Calculated properties

DFT (PBEsol) gives the step along [010] on the (100) surface of Rh [Fm-3m] (unreconstructed, one layer high, from the vicinal (301) surface with terraces 5.7 Å wide) (remark: the same calculation in r2SCAN+rVV10 missed its lab check) a step formation energy E_step per unit cell along the step of 482 meV and a step line energy of 127.8 meV/Å.
LDA on rescaled PBEsol geometries gives the A step (close-packed, with a square microfacet) on the N-ended (111) surface of TiN [Fm-3m] ((223) vicinal model, 12.0 Å terrace width, non-reconstructed one-layer step, energetically preferred edge termination in PBEsol halfway between the chemical potential limits, 3-coordinate N as its lowest-coordinated atom, nitrogen deficiency of 0.33 atoms per edge repeat referenced to crystal and terraces) (remark: the same calculation in r2SCAN+rVV10 missed its lab check; the unreconstructed terrace may be unstable against steps) a step formation energy per period at chemical potentials midway between the elemental limits of -956 meV, a step energy per unit length at chemical potentials midway between the pure-element limits of -323.3 meV/Å, a ledge energy per edge period in equilibrium with a pure titanium reservoir of -1682 meV and a ledge energy per edge period in equilibrium with a pure nitrogen reservoir of -230 meV.
DFT (PBEsol) gives the step along [001] on the (110) surface of Cu [Fm-3m] (non-reconstructed (210) vicinal slab, 1 ML step height, 3.8 Å terrace width) (remark: the same calculation in r2SCAN+rVV10 missed its lab check) a step formation energy E_step per unit cell along the step of 165 meV and a step line energy of 46.3 meV/Å.
LDA on rescaled PBEsol geometries predicts that the step along [011] on the Al-ended (100) surface of RuAl [Pm-3m] (unreconstructed, one layer high, from the vicinal (2 -1 1) surface with terraces 4.2 Å wide, second lowest-energy edge termination in PBEsol at midway chemical potentials, whose least coordinated atom is Al with 4 neighbours, with 1 more Al atom per period than the crystal and its terraces would have) (remark: the same calculation in r2SCAN+rVV10 missed its lab check) has a step formation energy per period at chemical potentials midway between the elemental limits of 1884 meV, a step energy per unit length at chemical potentials midway between the pure-element limits of 449.9 meV/Å, a ledge energy per edge period in equilibrium with a pure ruthenium reservoir of 2512 meV and a ledge energy per edge period in equilibrium with a pure aluminum reservoir of 1256 meV.
LDA on rescaled PBEsol geometries gives the step along [010] on the Al-ended (100) surface of NiAl [Pm-3m] ((201) vicinal, 5.7 Å terraces, step height 1 layer, no reconstruction, 2nd-lowest-energy edge termination (PBEsol, midpoint μ), min. CN = 6 at Al, Al excess 0.5 atoms/period vs bulk + terraces) (remark: the same calculation in r2SCAN+rVV10 missed its lab check) a step formation energy per period at chemical potentials midway between the elemental limits of 698 meV, a step energy per unit length at chemical potentials midway between the pure-element limits of 246.0 meV/Å, a ledge energy per edge period in equilibrium with a pure nickel reservoir of 1053 meV and a ledge energy per edge period in equilibrium with a pure aluminum reservoir of 343 meV.
LDA on rescaled PBEsol geometries gives the step along [010] on the (100) surface of Mo [Im-3m] (non-reconstructed (701) vicinal slab, 1 ML step height, 10.9 Å terrace width) (remark: the same calculation in r2SCAN+rVV10 missed its lab check; not converged with the slab's thickness or the k-mesh) a step formation energy E_step per unit cell along the step of 50 meV and a step line energy of 16.0 meV/Å.
r²SCAN+rVV10 on rescaled PBEsol geometries gives the step along [0001] on the (10-10) surface of Ru [P6₃/mmc] (vicinal surface: (6-1-50), unreconstructed, step height: one layer, terrace width: 14.8 Å, terrace termination: short d_12, edge termination: 2nd lowest PBEsol energy, min. CN: 5 (Ru)) (remark: this method missed its lab check; run without spin, though a magnetic state lies lower) a step formation energy E_step per unit cell along the step of 1105 meV and a step line energy of 259.8 meV/Å.
r²SCAN+rVV10 on rescaled PBEsol geometries predicts that the A step (close-packed, with a square microfacet) on the (111) surface of CoSi₂ (fluorite structure, unreconstructed, full Si-Co-Si trilayer termination, single-layer step on vicinal (335), terrace width 11.9 Å, most stable edge in PBEsol at midpoint chemical potentials, lowest-coordinated edge atom 5-fold Si, 1 excess Si per period relative to bulk and terraces) (remark: this method missed its lab check) has a step formation energy per period at chemical potentials midway between the elemental limits of 841 meV, a step energy per unit length at chemical potentials midway between the pure-element limits of 224.1 meV/Å, a ledge energy per edge period in equilibrium with a pure cobalt reservoir of 1165 meV and a ledge energy per edge period in equilibrium with a pure silicon reservoir of 517 meV.
DFT (PBEsol) gives the A step (close-packed, with a square microfacet) on the (111) surface of Al3Sc (L12 structure, unreconstructed, one layer high, from the vicinal (112) surface with terraces 6.7 Å wide, lowest-energy edge termination in PBEsol at midway chemical potentials, whose least coordinated atom is Sc with 7 neighbours, with 0.33 more Sc atoms per period than the crystal and its terraces would have) (remark: the same calculation in r2SCAN+rVV10 missed its lab check) a step formation energy per period at chemical potentials midway between the elemental limits of 523 meV, a step energy per unit length at chemical potentials midway between the pure-element limits of 90.8 meV/Å, a ledge energy per edge period in equilibrium with a pure aluminum reservoir of 837 meV and a ledge energy per edge period in equilibrium with a pure scandium reservoir of 209 meV.
r²SCAN+rVV10 on rescaled PBEsol geometries predicts that the step along [1-11] on the (110) surface of W [Im-3m] (unreconstructed, one layer high, from the vicinal (3 2 -1) surface with terraces 6.4 Å wide) (remark: this method missed its lab check) has a step formation energy E_step per unit cell along the step of 595 meV and a step line energy of 216.7 meV/Å.
RPBE on rescaled PBEsol geometries predicts that the A step (close-packed, with a square microfacet) on the (111) surface of NiSi₂ (fluorite structure, unreconstructed, full Si-Ni-Si trilayer termination, single-layer step on vicinal (113), terrace width 5.5 Å, second most stable edge in PBEsol at midpoint chemical potentials, lowest-coordinated edge atom 5-fold Si, 1 excess Si per period relative to bulk and terraces) (remark: the same calculation in r2SCAN+rVV10 missed its lab check) has a step formation energy per period at chemical potentials midway between the elemental limits of 971 meV, a step energy per unit length at chemical potentials midway between the pure-element limits of 250.7 meV/Å, a ledge energy per edge period in equilibrium with a pure nickel reservoir of 1205 meV and a ledge energy per edge period in equilibrium with a pure silicon reservoir of 736 meV.
RPBE on rescaled PBEsol geometries gives the step along [3-31] on the (110) surface of MoSi₂ (C11b structure, unreconstructed, one layer high, from the vicinal (5 4 -3) surface with terraces 10.2 Å wide) (remark: the same calculation in r2SCAN+rVV10 missed its lab check) a step formation energy E_step per unit cell along the step of 867 meV and a step line energy of 109.6 meV/Å.
RPBE on rescaled PBEsol geometries predicts that the B step (close-packed, with a triangular microfacet) on the (111) surface of Al [Fm-3m] (non-reconstructed (331) vicinal slab, 1 ML step height, 5.7 Å terrace width) (remark: the same calculation in r2SCAN+rVV10 missed its lab check) has a step formation energy E_step per unit cell along the step of 210 meV and a step line energy of 73.2 meV/Å.
r²SCAN+rVV10 on rescaled PBEsol geometries predicts that the step along [010] on the (100) surface of Ir [Fm-3m] (non-reconstructed (501) vicinal slab, 1 ML step height, 9.6 Å terrace width) (remark: this method missed its lab check) has a step formation energy E_step per unit cell along the step of 506 meV and a step line energy of 131.6 meV/Å.
LDA on rescaled PBEsol geometries gives the step along [001] on the (110) surface of WSi₂ (C11b structure, unreconstructed, one layer high, from the vicinal (530) surface with terraces 9.1 Å wide) (remark: the same calculation in r2SCAN+rVV10 missed its lab check) a step formation energy E_step per unit cell along the step of 1150 meV and a step line energy of 147.6 meV/Å.
RPBE on rescaled PBEsol geometries gives the step along [1-10] on the (110) surface of Ta [Im-3m] (non-reconstructed (3 3 -2) vicinal slab, 1 ML step height, 4.9 Å terrace width) (remark: the same calculation in r2SCAN+rVV10 missed its lab check) a step formation energy E_step per unit cell along the step of 809 meV and a step line energy of 171.3 meV/Å.
DFT (PBEsol) gives the close-packed steps (A and B in turn) on the (0001) surface of Ti [P6₃/mmc] (vicinal (01-16), 7.5 Å terraces, step height 1 ML, no reconstruction, avg. of 2 alternating steps) (remark: the same calculation in r2SCAN+rVV10 missed its lab check) a step formation energy E_step per unit cell along the step of 252 meV and a step line energy of 86.9 meV/Å.